Formula & Symmetry & Functional & Result \\
\hline
Ba2 Ga3 Mg6 & P$\bar{6}$2m, #189 & r²SCAN & mean Bader charge on barium atoms 1.17 e; mean Bader charge on magnesium atoms 0.95 e; mean Bader charge on gallium atoms -2.67 e \\
Ge3 Ni12 Sb1 & P4/mmm, #123 & r²SCAN & mean Bader charge on nickel atoms -0.08 e; mean Bader charge on germanium atoms 0.21 e; mean Bader charge on antimony atoms 0.39 e \\
Li3Sc2PuSe6 & C2/m & r²SCAN & mean Bader charge on lithium atoms 0.91 e; mean Bader charge on scandium atoms 1.81 e; mean Bader charge on plutonium atoms 1.72 e; mean Bader charge on selenium atoms -1.34 e \\
Cs2(N3)Cl & P4/mbm & r2SCAN+rVV10 & mean Bader charge on cesium atoms 0.86 e; mean Bader charge on nitrogen atoms -0.29 e; mean Bader charge on chlorine atoms -0.85 e \\
rhombohedral Mn$_5$Al$_8$ & - & r²SCAN & mean Bader charge on manganese atoms -0.60 e; mean Bader charge on aluminum atoms 0.38 e \\
Cd1 Cr2 S1 Se3 & Imm2, #44 & r²SCAN & mean Bader charge on cadmium atoms 0.85 e; mean Bader charge on chromium atoms 1.32 e; mean Bader charge on selenium atoms -0.84 e; mean Bader charge on sulfur atoms -0.98 e \\
F6 Mg1 Pd1 Zn1 & P$\bar{3}$1c, #163 & r²SCAN & mean Bader charge on magnesium atoms 1.79 e; mean Bader charge on zinc atoms 1.52 e; mean Bader charge on palladium atoms 1.37 e; mean Bader charge on fluorine atoms -0.78 e \\
Br2 Cl2 Ga2 Pb1 & C2/m, #12 & r2SCAN+rVV10 & mean Bader charge on lead atoms 1.27 e; mean Bader charge on gallium atoms 0.69 e; mean Bader charge on bromine atoms -0.62 e; mean Bader charge on chlorine atoms -0.71 e \\
Mn2 Zn1 & Cmcm, #63 & r²SCAN & mean Bader charge on manganese atoms 0.23 e; mean Bader charge on zinc atoms -0.46 e \\
Ba1 P2 S6 & C2/c, #15 & r2SCAN+rVV10 & mean Bader charge on barium atoms 1.57 e; mean Bader charge on phosphorus atoms 1.69 e; mean Bader charge on sulfur atoms -0.83 e \\
Cs2 H6 K3 Rb1 & C2/m, #12 & r2SCAN+rVV10 & mean Bader charge on cesium atoms 0.74 e; mean Bader charge on rubidium atoms 0.77 e; mean Bader charge on potassium atoms 0.79 e; mean Bader charge on hydrogen atoms -0.77 e \\
Ge2 Ni2 Zr1 & P4/nmm, #129 & r²SCAN & mean Bader charge on zirconium atoms 1.67 e; mean Bader charge on nickel atoms -0.54 e; mean Bader charge on germanium atoms -0.30 e \\